Calculated properties

Task: estimate the r2SCAN+U result for tetragonal CrInMgO4 in P4_122 (at T = 600 K).
Answer: a-axis lattice thermal conductivity 9.3 W m⁻¹ K⁻¹, κ_lat (b axis) 9.3 W m⁻¹ K⁻¹ and κ_lat (c axis) 10 W m⁻¹ K⁻¹

Task: estimate the r2SCAN+U result for brownmillerite-type Ca2GaMnO5 in Pnma (at T = 600 K).
Answer: a-axis lattice thermal conductivity 2.5 W m⁻¹ K⁻¹, κ_lat (b axis) 2.1 W m⁻¹ K⁻¹ and κ_lat (c axis) 2.5 W m⁻¹ K⁻¹

Task: estimate the r2SCAN+rVV10 result for tsumoite (bismuth monotelluride) (at T = 300 K) (remark: metallic, and in good metals electrons carry most of the heat; the lattice part leaves out scattering by electrons, so may be too high).
Answer: lattice heat conductivity 1.4 W m⁻¹ K⁻¹, isotopically pure κph 1.4 W m⁻¹ K⁻¹, lattice thermal conductivity at a grain size of 100 nm 1.1 W m⁻¹ K⁻¹, thermal diffusivity α (lattice only) 1.2 mm²/s, ρc_v 1.17 MJ/(m³ K) and anharmonic phonon linewidth as a percentage of phonon frequency (weighted by heat capacity) 1.9

Task: estimate the r2SCAN result for orthorhombic La2O4 in Immm (at T = 300 K).
Answer: lattice heat conductivity 8.8 W m⁻¹ K⁻¹, isotopically pure κph 8.8 W m⁻¹ K⁻¹, lattice thermal conductivity at a grain size of 100 nm 6.2 W m⁻¹ K⁻¹, thermal diffusivity α (lattice only) 4.2 mm²/s, ρc_v 2.11 MJ/(m³ K) and anharmonic phonon linewidth as a percentage of phonon frequency (weighted by heat capacity) 5.0